First-principles data

orthorhombic ordered W0.75Mo0.25 in #65 by GGA-PBEsol -> lowest zone-centre optic mode frequency (negative when imaginary) 97.42 1/cm
orthorhombic HfGeO4 (hafnium germanate) in #65, +3% (001) biaxial strain, out-of-plane dimension fixed by evGW0@r²SCAN -> theoretical bandgap 3.57 eV
orthorhombic Al3Cu2Rh in #65 by GGA-PBEsol -> electron-phonon resistivity at 300 K 9.1 μΩ·cm
monoclinic AsB3PSb in #8, uniaxial strain ε = -0.8% along [100] by r²SCAN -> energy difference ΔE with respect to the unstrained lattice 0.973 meV/atom, longitudinal stress in uniaxial tension (+) or compression (−) -2.654 GPa